Calculated properties

formula, space group, system, theory, result
In2GaAlO6, P-6m2, "Sn substituting for In, 1 in 6", PBE, substitution energy 0.9 eV
In2Al3As5, "Imm2, #44", "(100)-oriented surface, 4.1 Å thick film", LDA, conduction band minimum below the vacuum level 3.8 eV